- Sr5PbTe6 (P-31m): HSE06 hybrid DFT theoretical E_g^dir 3.003 eV
- Zn₂BaO₃ (Immm): DSH theoretical E_g^dir 4.803 eV
- herzenbergite (SnS), +1.6% biaxial strain in (001), no Poisson relaxation: LC-ωPBE theoretical E_g^dir 6.140 eV; vs expt.: unstrained SnS (orthorhombic, Pnma): smallest direct gap = 1.3 eV (approximate)
- antifluorite Mg₂Ge, +2% biaxial strain in (111), no Poisson relaxation: optB88-vdW theoretical E_g^dir 0.789 eV; vs expt.: unstrained Mg2Ge (Fm-3m): smallest direct gap = 1.64 eV
- TiO₂ (P6₃/mmc): DFT (PBEsol) theoretical E_g^dir 3.301 eV; vs expt.: TiO2 (anatase, I41/amd): smallest direct gap = 3.5 eV
- AlInPSb (P4̄m2): HSE06 hybrid DFT theoretical E_g^dir 0.951 eV
- OsLiCsO₄ (I4̄): HSE06 hybrid DFT theoretical E_g^dir 2.279 eV, directionally averaged hole effective mass (harmonic mean) 6.856 m_e
- TaSrNO₂ (Ima2), -3% (001) biaxial strain: CAM-B3LYP theoretical E_g^dir 4.591 eV; vs expt.: unstrained TaSrNO2 (I4/mcm): band gap = 2.1 eV